TiMoN2(011) in Pnma, No. 62 | r²SCAN | work function: 3.1 eV